a free pair of neutral silver and iridium atoms (lowest unrestricted SCF solution located) was studied in scalar-relativistic r2SCAN, where its net number of unpaired spins at a separation of 0.4 Å equals 4, its net number of unpaired spins at a separation of 0.8 Å equals 2, its net number of unpaired spins at a separation of 0.9 Å equals 2, its net number of unpaired spins at a separation of 1 Å equals 2, its net number of unpaired spins at a separation of 1.1 Å equals 2 and its net number of unpaired spins at a separation of 1.2 Å equals 2.
Within scalar-relativistic r2SCAN, an isolated pair of neutral Ge and Cd atoms (lowest electronic state found, spin-unrestricted) is found to have a net number of unpaired spins at a separation of 0.3 Å of 2, a net number of unpaired spins at a separation of 0.4 Å of 0.00, a net number of unpaired spins at a separation of 0.45 Å of 0.00, a net number of unpaired spins at a separation of 0.5 Å of 0.00, a net number of unpaired spins at a separation of 0.6 Å of 0.00 and a net number of unpaired spins at a separation of 0.7 Å of 0.00.
Within scalar-relativistic r2SCAN, an isolated pair of neutral Fe and Hf atoms (lowest electronic state found, spin-unrestricted) (remark: spin-contaminated, so the true ground state's may differ) is found to have a net number of unpaired spins at a separation of 0.3 Å of 0.00, a net number of unpaired spins at a separation of 0.8 Å of 0.00, a net number of unpaired spins at a separation of 1.1 Å of 0.00, a net number of unpaired spins at a separation of 1.2 Å of 0.00 and a net number of unpaired spins at a separation of 1.3 Å of 0.00.
Within scalar-relativistic r2SCAN, a free pair of neutral palladium and lead atoms (lowest unrestricted SCF solution located) (remark: spin-contaminated, so the true ground state's may differ) is found to have a net number of unpaired spins at a separation of 0.6 Å of 0.00.
an isolated pair of neutral Te and Tl atoms (lowest electronic state found, spin-unrestricted) was studied in scalar-relativistic ωB97M-V (remark: unlike r2SCAN's), where its net number of unpaired spins at a separation of 0.6 Å equals 3.
Within scalar-relativistic Hartree-Fock, a free pair of neutral lanthanum and lutetium atoms (lowest unrestricted SCF solution located) (remark: unlike r2SCAN's) is found to have a net number of unpaired spins at a separation of 0.45 Å of 2, a net number of unpaired spins at a separation of 0.6 Å of 2, a net number of unpaired spins at a separation of 0.7 Å of 2, a net number of unpaired spins at a separation of 0.8 Å of 4, a net number of unpaired spins at a separation of 1.2 Å of 4 and a net number of unpaired spins at a separation of 2 Å of 4.
a free pair of neutral bromine and iodine atoms (lowest unrestricted SCF solution located) was studied in scalar-relativistic LDA (remark: unlike r2SCAN's), where its net number of unpaired spins at a separation of 0.35 Å equals 0.00 and its net number of unpaired spins at a separation of 0.5 Å equals 4.
an isolated pair of neutral Ge and Os atoms (lowest electronic state found, spin-unrestricted) was studied in scalar-relativistic Hartree-Fock (remark: unlike r2SCAN's), where its net number of unpaired spins at a separation of 1.2 Å equals 2 and its net number of unpaired spins at a separation of 1.3 Å equals 2.